Q: What does r²SCAN+rVV10 give for trisilylamine adsorbed on fluorinated rutile TiO2(110), with 5.2 terminal F and 5.2 bridging F per nm² (coverage 0.87 per nm², reacted: split into Si3NH7F2 (with F2 from the surface, unbound) and H2 (unbound), 2 Si-H bonds opened and 1 H-H bond formed) (remark: not checked against measurements; electrons probably enter the slab's conduction band, so it's sensitive to the cell and method; depends on the slab's thickness; the surface is metastable, as it has a lower form; other products may be lower)?
A: The reactive adsorption energy from the gas (negative if exothermic) is -2.95 eV.

Q: What does G0W0@ωB97X-D3(BJ)//ωB97X-D3(BJ) give for gaseous Al(SiH3) (name: (silyl)aluminium)?
A: The binding energy of occupied level 1 (counted from the highest, with levels of like energy grouped) is 7.7 eV.

Task: estimate the HISS result for a nearest-neighbor Sr_Hf–V_O pair in baddeleyite-type hafnia (3-fold Hf-coordinated O site, mean distance 2.08 Å, total magnetic moment 1 μB for q = -1 and 0 μB for q = -2) (remark: the host also self-traps holes; such values missed their lab check).
Answer: vertical emission energy if radiative (hole capture at charge -2) 4.55 eV

Task: estimate the HISS result for In on Si's site near the interface of Si4O5N2 on Si(001) (3.4 Å into the Si from interface 1) (remark: one site in one model; the same calculation in HSE06 missed its lab check).
Answer: transition level above valence band of Si (0/-1) 0.23 eV

Task: estimate the r²SCAN ΔSCF on r²SCAN+rVV10 geometries result for a surface O atom (bonded to 2 Al, and to Al of the adsorbate; 0.1 Å below the adsorbate-free surface's top heavy atom) beside the adsorbed product of the step O-H* + Al(OiPr)3 → O-Al(OiPr)2* + iPrOH on hydroxylated α-Al2O3(0001), with 15.3 bridging OH per nm² (coverage 0.73 per nm²) (remark: its lab check passed, but had no case like this; the product may have lower forms).
Answer: core-level O 1s binding energy (from the vacuum level of the adsorbate-free surface, calibrated to one measured line) 533.90 eV, core-level O 1s binding-energy shift (relative to the substrate's own line) -0.34 eV, initial-state part of the O 1s shift (relative to the substrate's own line) -0.78 eV and final-state (screening) part of the O 1s shift (relative to the substrate's own line) 0.44 eV

Task: estimate the RPBE-D3//r²SCAN+rVV10 result for Hf(NMe2)4 adsorbed on Ge(100)-(2×1), with one SH and one H on each dimer, and every SH on the same side of the row (not dissociated, surface concentration 0.78E14 cm-2) (remark: not checked against measurements; at best metastable, as a reacted form is lower in r2SCAN+rVV10).
Answer: adsorption energy (negative if bound) -0.69 eV

Q: What does ωB97M-V//ωB97X-D3(BJ) give for the gas-phase ion-pair formation e⁻ + IrCp(NCMe) → Ir(NCMe)⁺ + Cp⁻ + e⁻ (NCMe: acetonitrile) (remark: not checked against measurements; far from the other functionals)?
A: The thermochemical threshold energy at 0 K is 9.59 eV.

Q: What does r2SCAN give for an O atom (bonded to 3 Ga; 3.70 Å from the defect) at interstitial H (charge -1; as a hydroxyl; nearest metals Ga at 2.5 Å, Ga at 2.7 Å, In at 2.7 Å, In at 2.7 Å and Zn at 2.8 Å) in amorphous In-Ga-Zn oxide (In:Ga:Zn = 1:4:1) (remark: such values missed their lab check; a learned potential made the glass; metals trap two of the electrons, and in HSE06 such forms are almost never as stable as charge +1; includes a lasting rearrangement of the glass)?
A: The quadrupole coupling C_Q of ¹⁷O is 5.45 MHz and the field-gradient asymmetry η is 0.30.

Q: What does rev-vdW-DF2 give for Zn substituting for S in free-standing monolayer 2H-MoS2 (remark: a lower bound, as the guest's own compounds aren't counted; not checked against measurements)?
A: The formation energy when neutral (Mo-rich, with Zn from hcp Zn) is 2.09 eV and the formation energy when neutral (S-rich, with Zn from hcp Zn) is 3.43 eV.

Task: estimate the HISS result for Pt_Zr in m-zirconium dioxide (overall spin moment 1 μB when the defect charge is -3, 0 μB when it is -4, metastable arrangement when it is -4) (remark: one charge is never the lowest (negative U); it has rearranged away from the named sites; a lower electronic state was found; the host also self-traps holes; such values missed their lab check).
Answer: emission width at 0 K (hole capture at charge -4) 0.49 eV

Q: What does rev-vdW-DF2 give for subsurface interstitial N under the Mo(100) surface (the most weakly bound atom of an adsorbed layer of 10.1 N atoms/nm² (8 per cell), with the others left on the surface, most stable site up to 2.15 Å deep)?
A: The largest displacement of a host atom (in the cell, from all its N atoms together) is 1.27 Å and the strain energy of the host lattice (in the cell, from all its N atoms together) is 4.37 eV.

Q: What does r2SCAN give for Tc_Ge in tetragonal germania (total magnetization (μB): 2 for q = +1, 3 for q = 0)?
A: The mass-weighted displacement ΔQ between the charge states (+1/0) is 0.83 amu^½ Å and the largest displacement of an atom between the charge states (+1/0) is 0.06 Å.